PET-MAD-S 1.6 (machine-learned potential) gives a neutral tellurium vacancy defect (Vac<sub>Te</sub>) (next to 2 Pb and 4 Sn) in PbSnTe<sub>2</sub> (Cmmm, No. 65) (under -1% of biaxial strain in the (110) plane ({100} on the underlying cubic axes), 32-atom cell, from the pure elements) an E<sub>form</sub> of 2.15 eV.
PET-OMat-S (machine-learned potential) gives a neutral N vacancy (next to 3 Ta and 3 W) in TiTaWN3 (P3m1) (24-atom cell, from the pure elements) an E<sub>form</sub> of 2.42 eV.
PBE+D3(BJ) gives a neutral platinum vacancy defect (Vac<sub>Pt</sub>) (site 2 of 3) in Pt<sub>3</sub>S<sub>2</sub>Se<sub>4</sub> (P3m1, No. 156) (36-atom cell, from the pure elements) an E<sub>form</sub> of 2.82 eV.
PET-OMat-S (machine-learned potential) predicts that a neutral barium vacancy defect (Vac<sub>Ba</sub>) in BaMn<sub>2</sub>As<sub>2</sub> (I4/mmm, No. 139) (25-atom cell, from the pure elements) has an E<sub>form</sub> of 2.13 eV.